Simulation summary

ditantalum silicide contact on silicon(100), with segregated Sb by r²SCAN -> interfacial energy γ 1.51 J/m²
TaPt3 contact on indium phosphide (110) by r²SCAN -> interfacial energy γ 0.74 J/m²
ruthenium contact on zinc telluride (001) by r²SCAN -> interfacial energy γ 1.70 J/m²
PdIn contact on indium phosphide (110) by r²SCAN -> interfacial energy γ 0.80 J/m²
Mg2Er contact on zinc oxide (000-1) by r²SCAN -> interfacial energy γ -9.26 J/m²
Sc3Si5 contact on germanium(100) by r²SCAN -> interfacial energy γ 0.33 J/m²
Sb on AlN(0001) by r²SCAN -> interfacial energy γ 1.71 J/m²
rhenium contact on beryllium telluride (110) by r²SCAN -> interfacial energy γ 1.92 J/m²
yttrium dodecaboride contact on gallium nitride (000-1) by r²SCAN -> interfacial energy γ 1.21 J/m²
zirconium carbide contact on β-Ga2O3(-201) by r²SCAN -> interfacial energy γ -2.33 J/m²
Ru2Si on N-terminated diamond(110) by r²SCAN -> interfacial energy γ 6.96 J/m²
Ti3Ga on H-terminated diamond(111) by r²SCAN -> interfacial energy γ 0.80 J/m²